We ran r²SCAN+rVV10 on a (001)-oriented Sn5S6 surface [C2/m] and found that its surface energy is 0.31 J/m2.

When a (103)-oriented 1212-type TlSr2YCu2O7 surface is calculated with r²SCAN, the surface energy is 1.05 J/m2.

We ran r²SCAN+rVV10 on a (100)-oriented HgBiAs surface [C2/m] and found that its surface energy is 0.49 J/m2.

We ran r²SCAN on the (331) surface of half-Heusler ScAuSn [F-43m] (remark: may be polar) and found that its surface energy is 1.45 J/m2.

When the (01-12) surface of SrNi4O8 [R-3m] is calculated with r²SCAN, the surface energy is 0.84 J/m2.

We ran r²SCAN on a (001)-oriented Li5TiAs3 surface [P2_1/c] (terminated at a different atomic plane) and found that its surface energy is 0.67 J/m2.

When the (13-3) surface of Mg2CdTe3 [Cc] is calculated with r²SCAN+rVV10, the surface energy is 0.44 J/m2.

We ran r²SCAN on a (121)-oriented Fe3NiP2 surface [Pmc2_1] and found that its surface energy is 1.53 J/m2.

When a (20-21)-oriented La2PtSi3 surface [P6/mmm] is calculated with r²SCAN, the surface energy is 1.14 J/m2.

When a (110)-oriented LiSb3O4Cl2 surface [Amm2] is calculated with r²SCAN, the surface energy is 0.41 J/m2.

When the (112) surface of famatinite Cu3SbS4 [I-42m] is calculated with r²SCAN, the surface energy is 0.33 J/m2.

We ran r²SCAN on the (320) surface of AgPF6 [Fm-3m] (remark: perhaps lowered by a distortion) and found that its surface energy is 0.16 J/m2.